{"compound": "polar orthorhombic (Pca21) ZrO2 with Y on 6.25% of the cation sites and W on 3.12% of the cation sites", "system": "stress-free, one quasi-random Zr29Y2WO64 cell", "method": "r2SCAN+rVV10", "mean Bader charge on Y atoms [e]": 2.25, "mean Bader charge on Zr atoms [e]": 2.69, "mean Bader charge on W atoms [e]": 3.13, "mean Bader charge on O atoms [e]": -1.34}
{"compound": "Y,P co-doped antipolar orthorhombic Pbca HfO2 with 3.12% Y and 3.12% P on the cation sites", "system": "zero external stress, random alloy modelled by one Hf30YPO64 SQS", "method": "r2SCAN+rVV10", "mean Bader charge on Y atoms [e]": 2.25, "mean Bader charge on Hf atoms [e]": 2.73, "mean Bader charge on P atoms [e]": 3.82, "mean Bader charge on O atoms [e]": -1.37}
{"compound": "non-polar orthorhombic (Pbcn) HfO2 with Y on 6.25% of the cation sites and Nb on 6.25% of the cation sites", "system": "clamped to the polar phase's (001) plane at -2% biaxial strain, in its own lowest orientation, one quasi-random Hf28Y2Nb2O64 cell", "method": "r2SCAN+rVV10", "mean Bader charge on Y atoms [e]": 2.26, "mean Bader charge on Hf atoms [e]": 2.73, "mean Bader charge on Nb atoms [e]": 2.90, "mean Bader charge on O atoms [e]": -1.36}
{"compound": "cation–anion co-doped tetragonal Hf0.5Zr0.5O2 (P42/nmc) with Y on 12.5% of cation sites and F on 6.25% of anion sites", "system": "zero external stress, random alloy modelled by one Hf14Zr14Y4O60F4 SQS", "method": "r2SCAN+rVV10", "remark": "the tetragonal cell is distorted, and is tetragonal only on average", "mean Bader charge on Y atoms [e]": 2.26, "mean Bader charge on Hf atoms [e]": 2.73, "mean Bader charge on Zr atoms [e]": 2.70, "mean Bader charge on O atoms [e]": -1.37, "mean Bader charge on F atoms [e]": -0.81}